[HSE06 at r2SCAN's lattice] gallium(III) arsenide, interstitial Li adjacent to Mg incorporated on the Ga sublattice, charge 0, C2v symmetry: average Li–As bond length (4 bonds of the defect Li, 64-site supercell, single k-point) = 2.497 angstrom, average Mg–As bond length (4 bonds of the defect Mg, 64-site supercell, single k-point) = 2.546 angstrom